Computed values

Formula	Case	Method	Remark	Result
clean ruthenium (0001) surface	reaction Ru(dmbd)(CO)3 → C9H9O3Ru* + H* (by C-H scission; Ru(dmbd)(CO)3 = tricarbonyl(2,3-dimethylbutadiene)ruthenium) at a full inhibitor layer of acetylacetone (enol) (bound by Hacac → C5H7O2* + ½ H2; 2.5 per nm²), less one molecule per cell,, lateral cell area: 1.57 nm²	r2SCAN+rVV10	the inhibitors move aside, over an unknown barrier	reacting C–H bond distance at the saddle point 1.59 Å; reacting H–Ru bond distance at the saddle point 3.31 Å; reacting C–Ru bond distance at the saddle point 2.23 Å
clean copper (111) surface	reaction Hf(NMe2)4 → C8H23HfN4* + H* (by C-H scission; Hf(NMe2)4 = tetrakis(dimethylamido)hafnium) at a full inhibitor layer of methanethiol (bound by MeSH → CH3S* + ½ H2; 6.1 per nm²), lateral cell area: 1.48 nm²	r2SCAN+rVV10	an unconfirmed saddle; the inhibitors move aside, over an unknown barrier	reacting C–H bond distance at the saddle point 1.61 Å; reacting H–Cu bond distance at the saddle point 1.90 Å; reacting C–Cu bond distance at the saddle point 3.00 Å
clean tungsten (110) surface	reaction Zr(NMe2)4 → C8H23N4Zr* + H* (by C-H scission; Zr(NMe2)4 = tetrakis(dimethylamido)zirconium) at a full inhibitor layer of (dimethylamino)trimethylsilane (bound by SiMe3(NMe2) → SiC5H14N* + ½ H2; 2.0 per nm²), lateral cell area: 1.48 nm²	r2SCAN+rVV10	an unconfirmed saddle; the inhibitors move aside, over an unknown barrier	reacting C–H bond distance at the saddle point 1.67 Å; reacting H–W bond distance at the saddle point 2.25 Å; reacting C–W bond distance at the saddle point 2.56 Å
bare Mo(110)	reaction Ru(EtCp)2 → C14H17Ru* + H* (by C-H scission; Ru(EtCp)2 = bis(ethylcyclopentadienyl)ruthenium) at a full inhibitor layer of butanal (bound by butanal → C4H7O* + ½ H2; 5.9 per nm²), less one molecule per cell,, 1.54 nm² cell	r2SCAN+rVV10	-	reacting C–H bond distance at the saddle point 1.66 Å; reacting H–Mo bond distance at the saddle point 2.14 Å; reacting C–Mo bond distance at the saddle point 2.35 Å
bare Co(0001)	reaction Ru(tmm)(CO)3 → C7H5O3Ru* + H* (by C-H scission; Ru(tmm)(CO)3 = tricarbonyl(trimethylenemethane)ruthenium) at a full inhibitor layer of acetylacetone (enol) (bound by Hacac → C5H7O2* + ½ H2; 2.7 per nm²), 1.47 nm² cell	r2SCAN+rVV10	an unconfirmed saddle; the inhibitors move aside, over an unknown barrier	reacting C–H bond distance at the saddle point 1.64 Å; reacting H–Co bond distance at the saddle point 1.54 Å; reacting C–Co bond distance at the saddle point 2.10 Å
clean platinum (111) surface	reaction Hf(NMe2)4 → C8H23HfN4* + H* (by C-H scission; Hf(NMe2)4 = tetrakis(dimethylamido)hafnium) at a full inhibitor layer of 3-hexyne (bound by hexyne → C6H9* + ½ H2; 3.0 per nm²), lateral cell area: 1.67 nm²	r2SCAN+rVV10	-	reacting C–H bond distance at the saddle point 1.81 Å; reacting H–Pt bond distance at the saddle point 2.98 Å; reacting C–Pt bond distance at the saddle point 3.43 Å